Computed values

GaN, Mo interstitial, charge +1, spin 1/2, about C3v symmetry, nucleus: Ga with 4 N at 1.93 to 1.95 Å, 3.78 Å from the atom with the most spin, mean of 3 alike
functional: r2SCAN on HSE06 geometries
remark: the sign means little, as η is near 1
⁶⁹Ga quadrupole coupling constant: 2.43 MHz